compound & space group & system & theory & remark & E$_{surf}$ [J m-2] \\
\hline
anhydrite (CaSO$_4$) & Cmcm, orthorhombic & (100) slab, 3.5 Å thick film & DFT-LDA & doubtful: it includes the strain energy of another functional's geometry & 0.49 \\
Fe$_3$CoPdNi(010) surface & Amm2, orthorhombic & 5.6 Å thick film & DFT (PBE) & - & 2.12 \\
beta-CoAl(110) surface & - & 8.0 Å thick film & DFT (PBEsol) & - & 2.44 \\
Zr$_2$OsCu(110) surface & P4/mmm, tetragonal & 9.2 Å thick film & DFT (PBE) & - & 1.60 \\
alpha-MoSi$_2$(110) surface & I4/mmm, tetragonal & 6.8 Å thick film & PET-MAD-S 1.6 (machine-learned potential) & - & 2.20 \\
GaAl$_2$Sb$_3$(11$\bar{2}$0) surface & P3m1, trigonal & 8.8 Å thick film & PBE+D3 & doubtful: it includes the strain energy of another functional's geometry & 0.65 \\
Zn$_2$Ti$_3$O$_8$(0001) surface & R$\bar{3}$m, rhombohedral & 14.1 Å thick film & RPBE & doubtful: it includes the strain energy of another functional's geometry & 0.22 \\
VWGe$_2$Si$_2$(110) surface & P4/mmm, tetragonal & 9.1 Å thick film & r2SCAN meta-GGA & - & 2.07 \\